First-principles data

formula; symmetry; system; theory; result
tetragonal NbYO4; I4_1/a; (001) facet, 10.9 Å film; HSE06; surface energy 0.9 J/m²
TiCu2; -; (10-10) film, about 7 Å thick, with Co for the outermost Cu; PBEsol; computed band gap 0.0 eV
Sr7Ba2; P-31m; neutral H interstitial defect (H_i), 27-atom cell; r2SCAN; largest shift of a host atom 0.147 Å
Pd6PtSc; P4/mmm; neutral Pd-on-Pt antisite defect (Pd_Pt), 32-atom cell; r2SCAN; density of states within about 0.4 eV of the Fermi level 1.107 states/eV per atom